Computed values

crystal & system & theory & remark & electron binding energy of occupied level 18, numbered downward from the highest with degenerate levels taken together [eV] & electron binding energy of occupied level 19, numbered downward from the highest with degenerate levels taken together [eV] & electron binding energy of occupied level 20, numbered downward from the highest with degenerate levels taken together [eV] & electron binding energy of occupied level 21, numbered downward from the highest with degenerate levels taken together [eV] & electron binding energy of occupied level 22, numbered downward from the highest with degenerate levels taken together [eV] & electron binding energy of occupied level 23, numbered downward from the highest with degenerate levels taken together [eV] \\
\hline
gaseous PhPO3H2 & name: phenylphosphonic acid & G0W0@ωB97X-D3(BJ)//ωB97X-D3(BJ) & not checked against measurements & 20.1 & 21.4 & 24.0 & 26.8 & 29.9 & 32.3 \\